Within mTASK, In₄Cd₃ (space group R-3m, #166) (under 1.5 GPa pressure) is found to have a calculated band gap of 0.0 eV.
SrFeAlSe₄ (space group P4/nbm, #125) was studied in WC, where its calculated band gap equals 0.0 eV.
In₅GaAlN₇ (space group R3m, #160) (under uniaxial strain of -1.5% in the [0001] direction) was studied in HSE06 hybrid DFT, where its calculated band gap equals 1.7 eV.
Within r2SCAN meta-GGA, Tl2MnSnTe4 (space group I-42m) (+2% biaxial strain in the (001) plane, other dimensions held) is found to have a calculated band gap of 1.0 eV.